[PBEsol] Pd3Tl2Se2 in R-3m, no. 166, V_Tl⁰ (8-fold site), 28-atom cell, from the pure elements: E_f = 1.47 eV
[HSE06] Hf2Al2Si2C5 in R3m, neutral Al-on-Hf antisite (6-fold site), 44-atom cell, from the pure elements (remark: doubtful: it includes the strain energy of another functional's geometry): E_f = 2.97 eV
[PBEsol] Pt9In2Bi in P4/mmm, neutral Bi-on-In antisite, 24-atom cell, from the pure elements: E_f = 1.68 eV
[r²SCAN+D3(BJ)] Nb2Pt3S6Se4 in P3m1, no. 156, V_S⁰ (site 1 of 6), 45-atom cell, from the pure elements: E_f = 2.16 eV
[WC] Ca2Mn2O2SSe in P1, no. 1, V_Se⁰, 32-atom cell, from the pure elements (remark: doubtful: it includes the strain energy of another functional's geometry): E_f = 4.05 eV
[r2SCAN] Y2CS in R-3m, no. 166, S_i⁰, 28-atom cell, from the pure elements: E_f = 1.30 eV
[PBEsol] La4PdSn3 in Pmm2, no. 25, V_Sn⁰ (site 3 of 3), 32-atom cell, from the pure elements: E_f = 2.27 eV
[PBEsol+D3] RbKSb2S4 in C2, neutral S interstitial, 32-atom cell, from the pure elements (remark: doubtful: it includes the strain energy of another functional's geometry): E_f = 0.34 eV
[rev-vdW-DF2] PtAu2Cu3 in C2/m, no. 12, Pt_Au⁰ (site 2 of 3), 36-atom cell, from the pure elements (remark: doubtful: it includes the strain energy of another functional's geometry): E_f = -0.19 eV
[r²SCAN+D3(BJ)] LaInF6 in Fm-3m, neutral La interstitial, 32-atom cell, from the pure elements: E_f = -0.04 eV
[r2SCAN] Sc4Ru3Ga in R-3m, neutral Ru vacancy (8-fold site), 32-atom cell, from the pure elements: E_f = 1.66 eV
[r²SCAN+rVV10] CaMg4Ir in Pmma, no. 51, Ca_Ir⁰, 24-atom cell, from the pure elements (remark: doubtful: it includes the strain energy of another functional's geometry): E_f = 3.22 eV
[r²SCAN+D3(BJ)-ATM] YSc3In2N6 in P-3m1, no. 164, Sc_In⁰, 36-atom cell, from the pure elements: E_f = -4.41 eV
[PBEsol] SrMgPd5P2 in P4/mmm, no. 123, Mg_P⁰, 36-atom cell, from the pure elements: E_f = 1.73 eV
[LDA] Ba3Sc2ZrO9 in P-3m1, no. 164, O_i⁰, 30-atom cell, from the pure elements (remark: doubtful: it includes the strain energy of another functional's geometry): E_f = -0.05 eV
[r²SCAN+D4] CsRbHgF6 in P3m1, no. 156, Li_i⁰, 27-atom cell, from the pure elements: E_f = -5.50 eV
[optB86b-vdW] Pt5PdGe2Si in Cm, no. 8, V_Pt⁰ (site 2 of 3), 27-atom cell, from the pure elements (remark: doubtful: it includes the strain energy of another functional's geometry): E_f = 0.76 eV
[r2SCAN] PdIn6 in P4/mmm, no. 123, In_i⁰, 28-atom cell, Pd-rich: E_f = 0.88 eV
[vdW-DF-cx] Au7CuAl2 in I4/mmm, no. 139, Cu_Au⁰ (11-fold site), 30-atom cell, from the pure elements (remark: doubtful: it includes the strain energy of another functional's geometry): E_f = 0.40 eV
[PET-OMat-S (machine-learned potential)] Sn4As3S in Cmmm, no. 65, S_Sn⁰ (next to 5 As and 1 S), 32-atom cell, from the pure elements: E_f = 0.59 eV
[MACE-MPA-0 (machine-learned potential)] magnesium boronitride in P4/mmm, no. 123, V_B⁰, 56-atom cell, from the pure elements: E_f = 3.77 eV
[r2SCAN] Li2SnS3 in C2/c, no. 15, S_i⁰, 24-atom cell, from the pure elements: E_f = 1.26 eV
[SCAN] ordered In0.6Ga0.4P0.4Sb0.6 in Cm, no. 8, Sb_In⁰ (next to 4 Sb), 30-atom cell, from the pure elements (remark: doubtful: it includes the strain energy of another functional's geometry): E_f = 1.46 eV
[LDA] Ta2MoN3 in P-62m, no. 189, V_Mo⁰, 36-atom cell, from the pure elements (remark: doubtful: it includes the strain energy of another functional's geometry): E_f = 1.03 eV
[LDA] ordered In0.25Ga0.25Al0.5Sb in Amm2, no. 38, V_Sb⁰ (site 2 of 6), 32-atom cell, from the pure elements (remark: doubtful: it includes the strain energy of another functional's geometry): E_f = 3.17 eV
[PBEsol] HfSeTe, V_Hf⁰ (next to 3 Se and 3 Te) in a sheet, 27-atom cell, from the pure elements: E_f = 4.94 eV
[HSE06] Ba3Ti2MoO9 in P-3m1, neutral Ba vacancy (site 1 of 2), 30-atom cell, from the pure elements (remark: doubtful: it includes the strain energy of another functional's geometry): E_f = 4.43 eV
[SevenNet-l3i5 (machine-learned potential)] In8P5Sb3 in Pm, neutral Sb-on-In antisite (site 6 of 8), 32-atom cell, from the pure elements: E_f = 1.12 eV
[r2SCAN] RaGa2SiSe6 in P1, no. 1, Se_i⁰, 30-atom cell, from the pure elements: E_f = 1.67 eV
[AM05] ordered Hg0.2Zn0.8S0.6Te0.4 in Cm, no. 8, Te_i⁰, 30-atom cell, from the pure elements (remark: doubtful: it includes the strain energy of another functional's geometry): E_f = 2.41 eV
[vdW-DF2] Ba2Pd3Ga4Sn in C222, no. 21, V_Pd⁰ (5-fold site), 30-atom cell, from the pure elements (remark: doubtful: it includes the strain energy of another functional's geometry): E_f = 1.27 eV
[r²SCAN+rVV10] Nb3Mo in P4/mmm, no. 123, V_Nb⁰ (next to 4 Mo and 4 Nb), 32-atom cell, Mo-rich: E_f = 3.59 eV